According to TM, the (111) facet of face-centered cubic platinum (t_film = 9.0 Å) has a WF of 5.70 eV. Experimentally, it has a work function of 5.7 eV (single crystal, (111) face, photoemission).

At the optPBE-vdW level, the (110) facet of CaScSe2 (space group P4/mmm) (t_film = 8.4 Å) shows a WF of 2.83 eV.